Calculated properties

orthorhombic Ni5PtFeMn (Amm2, #38) by HSE06 -> net moment 1.4 μB/atom
trigonal Ti2RuO6 (P312, #149), -0.75% isotropic strain within the (0001) plane by r²SCAN -> net moment 0.2 μB/atom
hexagonal Na3Ba3As2Bi (P-62m, #189), under 3 GPa pressure by r²SCAN -> hole mass (harmonic mean over directions) 0.299 m_e
trigonal Al2GaN2As (P3m1, #156) by r²SCAN -> density of states within about 0.4 eV of the Fermi level 0.113 states/eV per atom
monoclinic Zn2PbCs2S4 (C2/m, #12), -0.8% isotropic strain within the (001) plane by GGA-PBEsol -> mean electron mass 0.46 m_e
monoclinic Ag5S2Cl (C2/m, #12) by GGA-PBEsol -> lowest optical phonon at the zone centre (negative if imaginary) -36.64 cm⁻¹
rhombohedral NiMnF6 (R-3, #148) by GGA-PBEsol -> shear modulus (Hill average) 38.94 GPa, Young's modulus (Hill average) 86.32 GPa, elastic constant C11 76.93 GPa, elastic constant C12 -12.39 GPa, elastic constant C13 32.80 GPa, elastic constant C33 110.8 GPa
MnCo2Ge (Fm-3m), +2% biaxial strain in the (111) plane by r²SCAN -> net moment 1.3 μB/atom; vs expt.: unstrained MnCo2Ge (Heusler, Fm-3m): saturation moment per atom 1.23 μB
rhombohedral FeInB2O6 (R-3, #148), parallel (FM) spin order by LDA+U -> net moment 0.5 μB/atom
cubic BiScPb2O6 (Fm-3m, #225) by SevenNet-0 (machine-learned potential) -> energy of formation -1.6 eV/atom
hexagonal Ni3LuSi2 (P6/mmm, #191) by GGA-PBEsol -> density of states within about 0.2 eV of the Fermi level 0.676 states/eV per atom
L10 MnPt, +2% isotropic strain within the (100) plane by HSE03 -> largest spin moment on one atom 4.299 μB; vs expt.: unstrained MnPt (P4/mmm): ordered moment 4.3 μB (for Mn, neutron diffraction)
orthorhombic Au3Ni5 (Cmmm, #65) by SevenNet-0 (machine-learned potential) -> energy of formation 0.1 eV/atom
orthorhombic FeLaS3 (Pnma, #62) by GGA-PBEsol -> energy of formation -1.3 eV/atom
orthorhombic PbSnGe4Si10 (Amm2, #38), (010) in-plane biaxial strain of +1.5%, no out-of-plane cell relaxation by r2SCANh -> calculated band gap 1.0 eV
rhombohedral ZnMgO2 (R-3m, #166) by r²SCAN -> energy relative to the Cm structure -4.01 meV/atom